Simulation summary

With r2SCAN with spin–orbit coupling, we obtain for p-type carriers in SrP8N14 in Cmcm, orthorhombic a peak thermoelectric power factor per relaxation time at 300 K of 4.9 ×10¹⁰ W/(m K² s), a peak thermoelectric power factor per relaxation time at 600 K of 7.5 ×10¹⁰ W/(m K² s) and a peak thermoelectric power factor per relaxation time at 900 K of 8.6 ×10¹⁰ W/(m K² s).
Calculations on mobile electrons in MgZn4S5 in P3m1, trigonal with r2SCAN with spin–orbit coupling yield a peak thermoelectric power factor per relaxation time at 300 K of 1.7 ×10¹⁰ W/(m K² s), a peak thermoelectric power factor per relaxation time at 600 K of 4.2 ×10¹⁰ W/(m K² s) and a peak thermoelectric power factor per relaxation time at 900 K of 8.3 ×10¹⁰ W/(m K² s).
With HSE06 with spin–orbit coupling, we obtain for p-type carriers in Ba3LaScS6 in R-3c, rhombohedral a peak thermoelectric power factor per relaxation time at 600 K of 21 ×10¹⁰ W/(m K² s) and a peak thermoelectric power factor per relaxation time at 900 K of 27 ×10¹⁰ W/(m K² s).
Calculations on p-type carriers in antimony(III) selenide in C2/m, monoclinic with r2SCAN with spin–orbit coupling (remark: The undoped crystal's own electrons and holes change the coefficient by 10 μV/K or more up to 10¹⁸ per cm³ at 600 K and up to 10¹⁹ at 900 K, and the second set's often at heavier doping and lower temperature too. Those values, of which some even have their sign reversed, hang on the gap, and on giving electrons and holes the same relaxation time. r2SCAN usually makes a gap too narrow. HSE06 gives these bands a gap of 0.75 eV) yield a peak thermoelectric power factor per relaxation time at 300 K of 18 ×10¹⁰ W/(m K² s).
With HSE06 with spin–orbit coupling, we obtain for mobile electrons in Sb4Se3 in R-3m, rhombohedral a peak thermoelectric power factor per relaxation time at 300 K of 13 ×10¹⁰ W/(m K² s), a peak thermoelectric power factor per relaxation time at 600 K of 27 ×10¹⁰ W/(m K² s) and a peak thermoelectric power factor per relaxation time at 900 K of 34 ×10¹⁰ W/(m K² s).
With HSE06 with spin–orbit coupling, we obtain for mobile electrons in ytterbium hexaboride in Pm-3m, cubic a peak thermoelectric power factor per relaxation time at 300 K of 16 ×10¹⁰ W/(m K² s), a peak thermoelectric power factor per relaxation time at 600 K of 19 ×10¹⁰ W/(m K² s) and a peak thermoelectric power factor per relaxation time at 900 K of 29 ×10¹⁰ W/(m K² s).
Calculations on p-type carriers in LaYCu2O4 in P-3m1, trigonal with HSE06 with spin–orbit coupling yield a peak thermoelectric power factor per relaxation time at 300 K of 31 ×10¹⁰ W/(m K² s), a peak thermoelectric power factor per relaxation time at 600 K of 55 ×10¹⁰ W/(m K² s) and a peak thermoelectric power factor per relaxation time at 900 K of 66 ×10¹⁰ W/(m K² s).
With r2SCAN with spin–orbit coupling, we obtain for p-type carriers in ZrTi2N4 in Cmcm, orthorhombic (remark: The undoped crystal's own electrons and holes change the coefficient by 10 μV/K or more up to 10²¹ per cm³ at 300 K, up to 10²¹ at 600 K and up to 10²¹ at 900 K, and the second set's often at heavier doping and lower temperature too. Those values hang on the overlap, and on giving electrons and holes the same relaxation time. r2SCAN can close a real gap. HSE06 gives these bands no gap) a peak thermoelectric power factor per relaxation time at 300 K of 0.72 ×10¹⁰ W/(m K² s).
With r2SCAN with spin–orbit coupling, we obtain for p-type carriers in double perovskite La2MgSnO6 a peak thermoelectric power factor per relaxation time at 300 K of 9.9 ×10¹⁰ W/(m K² s), a peak thermoelectric power factor per relaxation time at 600 K of 19 ×10¹⁰ W/(m K² s) and a peak thermoelectric power factor per relaxation time at 900 K of 23 ×10¹⁰ W/(m K² s).
Calculations on p-type carriers in FeAs4 in C2/m, monoclinic with HSE06 with spin–orbit coupling yield a peak thermoelectric power factor per relaxation time at 900 K of 30 ×10¹⁰ W/(m K² s).
Calculations on p-type carriers in cadmium(II) sulfide in P6_3mc, hexagonal with HSE06 with spin–orbit coupling yield a peak thermoelectric power factor per relaxation time at 300 K of 8.4 ×10¹⁰ W/(m K² s) and a peak thermoelectric power factor per relaxation time at 900 K of 47 ×10¹⁰ W/(m K² s).
With HSE06 with spin–orbit coupling, we obtain for mobile electrons in olivine-type Mg2SiS4 in Pnma, orthorhombic a peak thermoelectric power factor per relaxation time at 300 K of 6.0 ×10¹⁰ W/(m K² s).
With r2SCAN with spin–orbit coupling, we obtain for mobile electrons in Bi4TeS5 in C2/m, monoclinic (remark: The undoped crystal's own electrons and holes change the coefficient by 10 μV/K or more up to 10¹⁸ per cm³ at 300 K, up to 10¹⁹ at 600 K and up to 10²⁰ at 900 K, and the second set's often at heavier doping and lower temperature too. Those values hang on the gap, and on giving electrons and holes the same relaxation time. r2SCAN usually makes a gap too narrow. HSE06 gives these bands a gap of 0.33 eV) a peak thermoelectric power factor per relaxation time at 900 K of 37 ×10¹⁰ W/(m K² s).
With HSE06 with spin–orbit coupling, we obtain for p-type carriers in SrBi2O6 in P-31m, trigonal (remark: The holes are so heavy that they may hop rather than move in bands, which the calculation assumes) a peak thermoelectric power factor per relaxation time at 300 K of 21 ×10¹⁰ W/(m K² s), a peak thermoelectric power factor per relaxation time at 600 K of 24 ×10¹⁰ W/(m K² s) and a peak thermoelectric power factor per relaxation time at 900 K of 25 ×10¹⁰ W/(m K² s).
With HSE06 with spin–orbit coupling, we obtain for p-type carriers in Ca4Cu3Zn2P5 in P6_3/mmc, hexagonal a peak thermoelectric power factor per relaxation time at 300 K of 6.0 ×10¹⁰ W/(m K² s), a peak thermoelectric power factor per relaxation time at 600 K of 12 ×10¹⁰ W/(m K² s) and a peak thermoelectric power factor per relaxation time at 900 K of 19 ×10¹⁰ W/(m K² s).
With HSE06 with spin–orbit coupling, we obtain for holes in hexagonal Na3Bi in P63/mmc a peak relaxation-time-normalized power factor at 300 K with S at least 100 μV K⁻¹ in absolute value of 3.3 ×10¹⁰ W/(m K² s) and a peak relaxation-time-normalized power factor at 600 K with S at least 100 μV K⁻¹ in absolute value of 16 ×10¹⁰ W/(m K² s).
Calculations on mobile electrons in Cs2Pb(NO3)2Cl2 in I4_1/amd, tetragonal with HSE06 with spin–orbit coupling yield a peak thermoelectric power factor per relaxation time at 300 K of 6.6 ×10¹⁰ W/(m K² s), a peak thermoelectric power factor per relaxation time at 600 K of 12 ×10¹⁰ W/(m K² s) and a peak thermoelectric power factor per relaxation time at 900 K of 17 ×10¹⁰ W/(m K² s).
With HSE06 with spin–orbit coupling, we obtain for p-type carriers in NbSeCl3 in P2/c, monoclinic a peak thermoelectric power factor per relaxation time at 600 K of 8.8 ×10¹⁰ W/(m K² s).
Calculations on p-type carriers in Li4(OH)3Br in P2_1/m, monoclinic with HSE06 with spin–orbit coupling (remark: The holes are so heavy that they may hop rather than move in bands, which the calculation assumes) yield a peak thermoelectric power factor per relaxation time at 300 K of 6.0 ×10¹⁰ W/(m K² s), a peak thermoelectric power factor per relaxation time at 600 K of 7.7 ×10¹⁰ W/(m K² s) and a peak thermoelectric power factor per relaxation time at 900 K of 7.8 ×10¹⁰ W/(m K² s).
With r2SCAN with spin–orbit coupling, we obtain for p-type carriers in Y2ZnS4 in Pnma, orthorhombic a peak relaxation-time-normalized power factor at 300 K with S at least 100 μV K⁻¹ in absolute value of 7.6 ×10¹⁰ W/(m K² s).
With HSE06 with spin–orbit coupling, we obtain for p-type carriers in CaNiO3 in P6_3mc, hexagonal a peak relaxation-time-normalized power factor at 300 K with S at least 100 μV K⁻¹ in absolute value of 5.5 ×10¹⁰ W/(m K² s).
With r2SCAN with spin–orbit coupling, we obtain for mobile electrons in Ge3As2Te6 in R-3m, rhombohedral (remark: The undoped crystal's own electrons and holes change the coefficient by 10 μV/K or more up to 10¹⁸ per cm³ at 300 K, up to 10²⁰ at 600 K and up to 10²⁰ at 900 K, and the second set's often at heavier doping and lower temperature too. Those values, of which some even have their sign reversed, hang on the gap, and on giving electrons and holes the same relaxation time. r2SCAN usually makes a gap too narrow) a peak relaxation-time-normalized power factor at 300 K with S at least 100 μV K⁻¹ in absolute value of 12 ×10¹⁰ W/(m K² s).
With HSE06 with spin–orbit coupling, we obtain for p-type carriers in Pb2(C2O4)Cl2 in C2/m, monoclinic a peak thermoelectric power factor per relaxation time at 300 K of 24 ×10¹⁰ W/(m K² s), a peak thermoelectric power factor per relaxation time at 600 K of 47 ×10¹⁰ W/(m K² s) and a peak thermoelectric power factor per relaxation time at 900 K of 55 ×10¹⁰ W/(m K² s).
With HSE06 with spin–orbit coupling, we obtain for holes in Cu2CdSiSe2S2 in Fmm2 a peak thermoelectric power factor per relaxation time at 300 K of 29 ×10¹⁰ W/(m K² s), a peak thermoelectric power factor per relaxation time at 600 K of 69 ×10¹⁰ W/(m K² s) and a peak thermoelectric power factor per relaxation time at 900 K of 93 ×10¹⁰ W/(m K² s).